Compound	Symmetry	Functional	Lowest direct band-to-band transition energy minus band gap in DD-r2SCANH [eV]
Be4TeSe3	P-43m	DD-r2SCANH with spin-orbit coupling	0.00